Simulation summary

r2SCAN meta-GGA predicts that N occupying the oxygen site in a-InGaZnO4 (oxygen site, original nearest neighbors: Ga 1.86 Å, Zn 1.97 Å, In 2.21 Å) (remark: a learned potential made the glass; not checked against measurements, and a related check on crystals missed; one site in one model) has a reaction energy of filling the O vacancy (negative if favourable) (from ½N2, charge 0 when empty and -1 when filled, Fermi level at the conduction band minimum) of -0.06 eV and a reaction energy of filling the O vacancy (negative if favourable) (from ½N2, charge +2 when empty and -1 when filled, Fermi level at the conduction band minimum) of 0.14 eV.